{"compound": "HfO2(001) (monoclinic, aminated, 3.8 bridging NH2 + 3.8 bridging OH per nm²)", "system": "reacted hexafluoroacetylacetone (enol) (split into C5HF6O2 (on Hf) and H (on O)), coverage 0.95 per nm²", "method": "r²SCAN on r²SCAN+rVV10 geometries", "remark": "the surface is metastable, as it has a lower form; other products may be lower", "adsorption-induced vacuum level shift ΔE_vac (relative to the surface without adsorbate) [eV]": 0.78}